I4/mcm Co2B(101) on Fm-3m CaS(100)
functional: r2SCAN+rVV10
remark: this method failed a lab check: work of separation
work of separation: 1.37 J m⁻²

cubic MgAg(110)/cubic GaP(110) junction
functional: r2SCAN+rVV10
shortest interatomic distance across the interface: 2.57 angstrom
interface dipole: -0.61 eV

amorphous La2Si2O7 on InP
functional: dielectric-dependent PBE0
remark: a learned potential made the glass; this method failed its lab check
theoretical insulator band gap: 6.750 eV

4H-SiC/amorphous Sr0.8Hf0.2O1.2 interface
functional: r2SCAN with hybrid band edges
remark: a learned potential made the glass
valence band discontinuity ΔEv (positive if higher in 4H-SiC): 1.964 eV

D03 Fe3Al(100)/cubic LaTe(100) junction
functional: r2SCAN+rVV10
work of separation: 1.86 J m⁻²
shortest interatomic distance across the interface: 2.64 angstrom
contact potential difference (CPD): 1.21 eV

PtSi on Si(110), with segregated Mg
functional: r²SCAN
specific interfacial energy: 0.49 J m⁻²

trigonal Sb2Te(0001)/hexagonal AuSn(0001) junction
functional: r2SCAN+rVV10
shortest interatomic distance across the interface: 2.86 angstrom
contact potential difference (CPD): -0.34 eV

cubic C(100)/tetragonal AgYTe2(001) junction
functional: r2SCAN+rVV10
work of separation: 1.09 J m⁻²
shortest interatomic distance across the interface: 2.23 angstrom
interface dipole: 1.02 eV

orthorhombic TiGe2(010)/trigonal HfS2(0001) junction
functional: r2SCAN+rVV10
remark: this method failed a lab check: work of separation
work of separation: 0.34 J m⁻²

Ta(110)/Nb2O5(100) (B-type pentoxide type)
functional: r2SCAN+rVV10 with HSE06 band edges
electron Schottky barrier: 0.14 eV

tetragonal MoSi2(001)/monoclinic ZrSe3(001) junction
functional: r2SCAN+rVV10
remark: this method failed a lab check: work of separation
work of separation: 0.81 J m⁻²

Pb(111) on MoN(10−10) (δ-MoN structure)
functional: r2SCAN+rVV10
work of separation: 0.96 J m⁻²
metal–substrate work of adhesion Wa (not exceeding 2σ_metal): 0.93 J m⁻²
contact angle: 0 degrees
interfacial distance: 2.31 angstrom